First-principles data

Within vdW-DF-C09, a platinum-on-iridium substitution in double perovskite IrLuBa₂O₆ (1 out of 4) (remark: doubtful: it includes the strain energy of another functional's geometry) is found to have an energy of substitution of 0.77 eV.
Within vdW-DF, the (100) facet of CrMn₂CGe (I4/mcm, No. 140) (film thickness 10.4 Å) is found to have a net spin moment of 1.02 μB/atom.
Within DFT-PBEsol, ZnCdMg₂Te₄ (Cm, No. 8) is found to have a lattice parameter a of 16.66 angstrom, a b-axis length of 4.486 angstrom and a lattice parameter c of 7.790 angstrom.
Within MACE-MPA-0 (machine-learned potential), BaMgSeSO8 (R3) is found to have a formation energy of -1.97 eV atom⁻¹.
NiPt₂Co (I4/mmm, No. 139) was studied in r2SCAN+rVV10, where its net spin moment equals 0.96 μB/atom.
Within DFT (LDA), HgRb₂GeSe₄ (I4̄2m, No. 121) (remark: doubtful: it includes the strain energy of another functional's geometry) is found to have a formation energy of -0.69 eV atom⁻¹.
AuBa₂As (Fm3̄m, No. 225) was studied in optB88-vdW, where its calculated band gap Eg equals 0.51 eV.
AlMnSi (Pnma, No. 62) was studied in DFT (LDA) (remark: doubtful), where its CBM effective mass equals 1.26 mₑ.
Within r2SCAN+rVV10, SnMnSr₃O₇ (I4mm, No. 107) (remark: not the ground state) is found to have a net spin moment of 0.25 μB/atom.
Within SevenNet-0 (machine-learned potential), hR24-WB₃ is found to have a formation energy of -0.32 eV atom⁻¹.
Within r2SCAN+SOC, the (110) facet of Mo₆WNb₂ (C2/m, No. 12) (film thickness 8.4 Å) is found to have an E_vac − EF of 3.97 eV.
Within DFT (r2SCAN), a cobalt-on-rhodium substitution in RhLa₂As₂ (P6₃/mmc, No. 194) (1 out of 6) is found to have an electronic density of states near the Fermi level (within about 0.4 eV) of 0.452 states/eV per atom, a spin polarization near EF of -14.42 %, a cell spin magnetic moment of 2.501 Bohr magnetons and a max. atomic spin moment ms of 1.823 Bohr magnetons.
Within r2SCAN+D3(BJ), a vanadium-on-hafnium substitution in SnTiHfS₆ (P3m1, No. 156) (1 out of 4) is found to have a cell spin magnetic moment of 1 Bohr magnetons and a max. atomic spin moment ms of 1.179 Bohr magnetons.
PuCaO₄ (R3̄m, No. 166) was studied in DFT-PBEsol, where its net spin moment equals 0.33 μB/atom.
Within PET-OMat-S (machine-learned potential), a neutral missing phosphorus atom in SnBa₄P (P4/mmm, No. 123) (24-atom cell, chemical potentials of the pure elements) is found to have a defect formation energy of 3.13 eV.
Within DFT (r2SCAN), La₂Si₂O₇ (P4₃2₁2, No. 96) (remark: doubtful: two programs disagree under PBEsol) is found to have a CBM effective mass of 2.99 mₑ.
Within r2SCAN+rVV10, the (100) facet of CoIrSrB₂ (I4̄m2, No. 119) (film thickness 7.5 Å) is found to have a surface energy of 2.20 J/m².
Sc2SbAsS6 (Pm) was studied in OFR2, where its direction-averaged hole mass mh (harmonic mean) equals 0.806 mₑ.
Ni₄FeHf (R3m, No. 160) was studied in DFT-PBEsol, where its bulk elastic modulus equals 204 GPa.
Within rSCAN, RhNb₄Ti₄ (I4/mmm, No. 139) is found to have an electronic density of states near the Fermi level (within about 0.4 eV) of 1.292 states/eV per atom.
Within DFT (r2SCAN), a (10-11) film of Nb6Ni7 (about 8 Å thick, with Ti for the outermost Nb) is found to have a calculated band gap Eg of 0.00 eV.
P substituting for Se in BeAg2GeSe4 (I-4) (1 in 16) was studied in r2SCAN+D3(BJ) (remark: doubtful: a missing or small moment may come from starting with too little spin, or none), where its energy of substitution equals 1.40 eV.
Within MS0, a neutral missing calcium atom in Tl₂CaO₄ (Cmcm, No. 63) (42-atom cell, chemical potentials of the pure elements) (remark: doubtful: it includes the strain energy of another functional's geometry) is found to have a defect formation energy of 8.89 eV.
Within mBEEF, a tungsten-on-zirconium substitution in Zr₃O (R3̄c, No. 167) (doped with 16.7% tungsten) is found to have an electronic density of states near the Fermi level (within about 0.4 eV) of 0.656 states/eV per atom.
Within HISS, a neutral missing selenium atom (site 1 of 4) in a sheet of Sn₃GeS₄Se₄ (supercell size: 36 atoms) is found to have a calculated widest band gap in the vicinity of the Fermi level of 1.411 eV and a calculated HOMO-LUMO energy gap ΔEHL of 1.411 eV.
The (001) facet of YSrSb (I4/mmm, No. 139) (film thickness 8.6 Å) was studied in DFT (r2SCAN), where its E_vac − EF equals 1.99 eV.
Within DFT (r2SCAN), YK₂O₆I (Fm3̄m, No. 225) (remark: doubtful) is found to have a direction-averaged hole mass mh (harmonic mean) of 1.826 mₑ.
Within DFT-PBEsol, Ag₃TeSe₂SF (Cm, No. 8) is found to have a 50th-percentile optical transition energy of 3.231 eV and a ΔE_mix vs. R3m Ag₃TeS₃F and R3m Ag₃TeSe₃F of 1.074 meV per atom.
A neutral missing fluorine atom in GaCdInF₆ (P312, No. 149) (supercell size: 27 atoms) was studied in hybrid DFT (HSE06), where its calculated widest band gap in the vicinity of the Fermi level equals 1.914 eV, its calculated HOMO-LUMO energy gap ΔEHL equals 0.891 eV, its cell spin magnetic moment equals 1 Bohr magnetons and its max. atomic spin moment ms equals 0.126 Bohr magnetons.
A sulfur-on-nitrogen substitution (site 4 of 4) in GaSc₆N₇ (C2/m, No. 12) (1 out of 21) was studied in hybrid DFT (HSE06) (remark: doubtful: it includes the strain energy of another functional's geometry), where its energy of substitution equals 1.50 eV.
Au₄Ta (C2/m, No. 12) was studied in DFT (LDA), where its electronic density of states near the Fermi level (within about 0.4 eV) equals 0.668 states/eV per atom.
A silicon-on-gallium substitution (site 1 of 5) in Ga₉Zn₃Sr (C2/m, No. 12) (doped with 11.1% silicon) was studied in HISS, where its electronic density of states near the Fermi level (within about 0.4 eV) equals 0.289 states/eV per atom.